First-principles data

crystal & space group & case & experiment & functional & work function φ [eV] \\
\hline
intermetallic CaNi$_{3}$Al$_{2}$ & P6/mmm, No. 191 & (20$\bar{2}$1)-oriented surface, ISPIN = 1 & - & DFT (r2SCAN) & 3.85 \\
thulium rhodium boride TmRh3B & Pm-3m & (111) surface & - & DFT (r2SCAN) & 4.66 \\
Mo & Pm-3n & (211) surface & Mo (bcc, Im-3m): work function = 4.6 eV (single crystal, (211) face, clean surface, relative to the tip's average work function, probe-hole field emission microscopy) & r2SCAN+rVV10 & 4.34 \\
PtSi2 & Fm-3m & (110) surface & - & DFT (r2SCAN) & 4.76 \\
Ti$_{2}$InC MAX phase & - & (10$\bar{1}$0)-oriented surface & - & r2SCAN+rVV10 & 4.13 \\
NiB (nickel boride) & Cmcm, No. 63 & (110)-oriented surface, ISPIN = 1 & - & r2SCAN+rVV10 & 4.88 \\
intermetallic VPt$_{8}$ & I4/mmm, No. 139 & (211)-oriented surface & - & DFT (r2SCAN) & 5.08 \\
Ni2In-type Zr$_{2}$Al & - & (11$\bar{2}$0)-oriented surface & - & r2SCAN+rVV10 & 4.22 \\
La$_{5}$Ge$_{6}$ (lanthanum germanide) & Cmmm, No. 65 & (111)-oriented surface & - & DFT (r2SCAN) & 3.20 \\
CuPd$_{5}$S$_{8}$ (copper palladium sulfide) & F$\bar{4}$3m, No. 216 & (310)-oriented surface & - & DFT (r2SCAN) & 5.44 \\
PbMo$_{6}$S$_{8}$ Chevrel phase & - & (10$\bar{1}$1)-oriented surface & - & DFT (r2SCAN) & 4.52 \\
intermetallic LaSc$_{4}$Au$_{5}$ & P4/mmm, No. 123 & (110)-oriented surface & - & r2SCAN+rVV10 & 3.50 \\
AuIn & Pnma & (011) surface & - & RPBE & 4.01 \\
CrMnB$_{3}$ (chromium manganese boride) & Cmcm, No. 63 & (131)-oriented surface, ISPIN = 1 & - & DFT (r2SCAN) & 5.07 \\
intermetallic ZrNbGa & P6$_{3}$/mmc, No. 194 & (21$\bar{3}$0)-oriented surface & - & r2SCAN+rVV10 & 4.16 \\
Ti$_{4}$O$_{5}$ (titanium oxide) & I4/m, No. 87 & (130)-oriented surface & - & DFT (PBEsol) & 2.44 \\
LaAgSi$_{2}$ (lanthanum silver silicide) & Cmcm, No. 63 & (150)-oriented surface & - & DFT (r2SCAN) & 3.73 \\
Ru4Ir3 & P63/m & (10-10) surface & - & DFT (r2SCAN) & 4.88 \\
CaLaGe (calcium lanthanum germanide) & P6$_{3}$/mmc, No. 194 & (10$\bar{1}$0)-oriented surface & - & r2SCAN+rVV10 & 2.88 \\
intermetallic W$_{11}$Al$_{4}$ & P$\bar{1}$, No. 2 & (032)-oriented surface & - & DFT (r2SCAN) & 5.00 \\
Y3Cu11 & Immm & (012) surface & - & DFT (r2SCAN) & 3.71 \\
Ti$_{4}$VSi$_{3}$ (titanium vanadium silicide) & I4/mcm, No. 140 & (101)-oriented surface & - & DFT (r2SCAN) & 3.83 \\
intermetallic La$_{2}$Ni$_{2}$In & Pbam, No. 55 & (110)-oriented surface, ISPIN = 1 & - & DFT (r2SCAN) & 3.31 \\
L12 Pd3Sn & Pm-3m & (110) surface & - & DFT-LDA & 4.90 \\
ordered Sc$_{4.5}$Al$_{1.5}$N & P$\bar{3}$m1, No. 164 & (10$\bar{1}$0)-oriented surface & - & DFT (r2SCAN) & 3.51 \\
intermetallic Fe$_{2}$Ga$_{3}$ & P$\bar{3}$m1, No. 164 & (0001)-oriented surface & - & DFT (r2SCAN) & 4.48 \\
intermetallic Y$_{2}$Ru$_{5}$Ga$_{9}$ & I4/mmm, No. 139 & (103)-oriented surface & - & DFT (r2SCAN) & 4.16 \\
intermetallic HfZr$_{2}$Rh$_{3}$ & Cmcm, No. 63 & (100)-oriented surface & - & r2SCAN+rVV10 & 3.74 \\
LaIr$_{5}$Si$_{2}$ (lanthanum iridium silicide) & Immm, No. 71 & (110)-oriented surface & - & DFT (r2SCAN) & 4.04 \\
intermetallic VAl$_{5}$ & P6$_{3}$22, No. 182 & (11$\bar{2}$0)-oriented surface & - & DFT (r2SCAN) & 4.19 \\
Ti6ZnSb & Pm-3 & (321) surface & - & DFT (PBEsol) & 3.66 \\
Bi5Cu4S10 & C2/m & (201) surface & - & r2SCAN+rVV10 & 5.34 \\